Calculated properties

## free-standing (010) slab of polar orthorhombic (Pca21) HfO₂ with 2 cation layers, polarization axis c, lattice free to relax in plane, areas based on the as-cleaved geometry, adsorbate-free
HSE06 on r²SCAN+rVV10 geometries results
remark: not checked against measurements; the film left that phase as it relaxed, and what it became depends on the search
surface excess energy per unit area relative to the parent crystal, averaged over both sides: 0.671 J/m2
relative energy with the bulk monoclinic (P21/c) phase set to zero: 623.6 meV per cation

## free-standing (001) slab of polar orthorhombic (Pca21) Hf₀.₅Zr₀.₅O₂ with 6 cation layers, polar c axis, alternating Hf and Zr planes, 1 O per 26 Å² cell on each surface replaced by 2 F apiece, surfaces labeled by the as-cut polarization
HSE06 on r²SCAN+rVV10 geometries results
remark: not checked against measurements; the film left that phase as it relaxed, and what it became depends on the search
surface excess energy per unit area, averaged over the top and bottom surfaces and referenced to the crystal and free HF and H₂O at 0 K: -0.262 J/m2
E_rel w.r.t. bulk monoclinic P21/c, HF(g) and H₂O(g) at 0 K: -4.9 meV per cation
vacuum level step across the film (positive-polarization side minus negative-polarization side): 0.00 eV

## a free-standing (0001) film of 6 cation layers cut from wurtzite (P63mc) GaN, 2×2 cell, with 1 × (F⁻ added on the positive face and H⁺ added on the negative face) per 35 Å² cell
r²SCAN on r²SCAN+rVV10 geometries results
remark: not checked against measurements; the relaxation didn't fully converge; unsure, as the film's gap is nearly or fully closed in r2SCAN+rVV10; without spin, though a triplet is lower in r2SCAN+rVV10; includes the effect of the field from its faces' net charge; it may have no barrier to the lower form; only metastable
surface excess energy per unit area relative to the parent crystal and gaseous HF at 0 K, averaged over both sides: 2.056 J/m2
energy above the bulk hexagonal wurtzite phase (P63mc) plus free HF at 0 K: 375.7 meV per cation
reaction energy relative to the bare film per pair of charges added to the surfaces, with uptake of HF (negative if favorable): -5.440 eV

## a free-standing (0001) film of 6 cation layers cut from wurtzite (P63mc) ZnO, 2×2 cell, with 3 × (Cl⁻ added on the positive face and H⁺ added on the negative face) per 36 Å² cell
LDA on r²SCAN+rVV10 geometries results
remark: not checked against measurements; unsure, as the film's gap is nearly or fully closed in r2SCAN+rVV10; includes the effect of the field from its faces' net charge
surface excess energy per unit area relative to the parent crystal and gaseous HCl at 0 K, averaged over both sides: 0.320 J/m2
energy above the bulk hexagonal wurtzite phase (P63mc) plus free HCl at 0 K: 60.1 meV per cation

## a free-standing (101) film of 8 cation layers cut from polar orthorhombic (Pca21) ZrO2, polar axis c, with 1 × (O added as a peroxide) on each face per 37 Å² cell
r²SCAN on r²SCAN+rVV10 geometries results
remark: not checked against measurements; includes the effect of the field from its faces' net charge; it may have no barrier to the lower form; only metastable
surface excess energy per unit area relative to the parent crystal and gaseous O₂ at 0 K, averaged over both sides: 1.892 J/m2
energy with respect to the bulk monoclinic (P21/c) phase and isolated O₂ at 0 K: 597.5 meV per cation